Calculated properties

crystal	space group	case	method	remark	result
Ge3Si3N8	Pm	neutral Si vacancy (site 2 of 3), 28-atom cell, from the pure elements	PBEsol	-	ΔEf 11.75 eV
BiTe	P-3m1	neutral Bi vacancy (site 1 of 3), 36-atom cell	PBE+D3(BJ)	-	mean outward relaxation of the nearest neighbours around the defect -0.017 angstrom; largest displacement magnitude among host-lattice atoms 0.212 angstrom
Ta5NbC3	Cm	-	MACE-MPA-0 (machine-learned potential)	-	B0 286 GPa
ordered Ge0.5Si0.5P(010) slab	#8	film thickness 3.5 Å	BLYP	doubtful: it includes the strain energy of another functional's geometry	surface energy 0.01 J/m^2